DFT results

compound & symmetry & system & theory & remark & substitution energy [eV] \\
\hline
CsCl-type nickel monoaluminide & - & $\mathrm{Re_{Ni}}$, 1 out of 16 & DFT (LDA) & - & 1.50 \\
InAl3P2As2 & P3m1 & Se substituting for P (next to 1 Al and 3 In), 1 in 18 & MACE-MPA-0 (machine-learned potential) & - & -0.33 \\
titanium(II) sulfide (TiS) & P6$_3$/mmc, hexagonal & $\mathrm{Zr_{Ti}}$, 1 out of 18 & DFT-HSE06 & - & -0.07 \\
Ca$_2$PtAu & Amm2, orthorhombic & $\mathrm{Ni_{Pt}}$, 1 out of 6 & DFT-PBEsol & - & 1.57 \\
Zr2Al3 & Fdd2 & W substituting for Zr, 1 in 12 & DFT-r2SCAN & - & 1.51 \\
ScIn$_4$GaN$_6$ & P3, trigonal & $\mathrm{Ge_{In}}$ (site 1 of 2), 1 out of 12 & vdW-DF2 & doubtful: it includes the strain energy of another functional's geometry & 0.05 \\
C54-titanium disilicide & - & $\mathrm{Pb_{Ti}}$, 1 out of 12 & MACE-MPA-0 (machine-learned potential) & - & 5.23 \\
Pd$_5$Cu$_5$B$_2$ & F$\bar{4}$3m, cubic & $\mathrm{Ga_{B}}$, 1 out of 4 & DFT-PBEsol & - & 0.14 \\
Sr$_2$Au$_4$AgGa$_3$ & C222, orthorhombic & $\mathrm{Sn_{Ga}}$ (4-fold site), 1 out of 9 & DFT-PBEsol & - & -0.28 \\
wurtzite-derived zinc silicon nitride & - & $\mathrm{Sb_{Zn}}$, 1 out of 8 & GAM & doubtful: it includes the strain energy of another functional's geometry & 4.88 \\
La$_2$Pt$_3$HfGe$_4$ & C222, orthorhombic & $\mathrm{Si_{Ge}}$ (site 1 of 3), 1 out of 12 & optB88-vdW & doubtful: it includes the strain energy of another functional's geometry & -0.37 \\
Ge$_5$Si$_7$ & P2, monoclinic & $\mathrm{Bi_{Ge}}$ (site 1 of 3), 1 out of 10 & PET-OMat-S (machine-learned potential) & - & 1.39 \\
TiMo3Si2C6 & P3m1 & V substituting for Ti, 1 in 4 & PET-OMat-S (machine-learned potential) & - & 0.43 \\
Ga$_5$Al$_3$Te$_3$Se$_5$ & P3m1, trigonal & $\mathrm{Bi_{Se}}$ (site 5 of 5), 1 out of 15 & r²SCAN+rVV10 & - & 2.07 \\
Li4Ca2MgSi2N6 & C2/m & Bi substituting for Si, 1 in 4 & DFT-PBEsol & - & 7.49 \\
Cr3Si-type Mo$_3$Sn & - & $\mathrm{Ir_{Sn}}$, 1 out of 8 & optB88-vdW & doubtful: it includes the strain energy of another functional's geometry & -1.05 \\